Task: estimate the DD-PBE0 on HSE06 geometries result for a pair made of a silicon-on-aluminum substitution and hydrogen in an interstitial position in alpha-alumina (charge +1, spin 1/2, about C1 symmetry, nucleus: Al with 6 O at 1.87 to 2.00 Å and 1 H at 1.91 Å, 1.91 Å from the atom with the most spin) (remark: this charge is never the stable one; the isotropic part lacks core polarization).
Answer: isotropic ²⁷Al hyperfine coupling a -27.8 MHz and axial ²⁷Al hyperfine coupling b (A∥ = a + 2b) 3.54 MHz